DFT results

| crystal | method | remark | result |
|---|---|---|---|
| P4/mmm NbRu(101) on P63/mmc AgAlO2(10-10) | r²SCAN+rVV10 | this method failed a lab check: work of separation | work of interfacial separation 2.30 J m-2 |
| tetragonal NaMgAs(101)/rhombohedral RbLaSe₂(10-11) interface | r²SCAN+rVV10 with HSE06 band edges | - | band offset VBM(NaMgAs) − VBM(RbLaSe₂) 1.33 eV; band offset CBM(NaMgAs) − CBM(RbLaSe₂) 0.22 eV |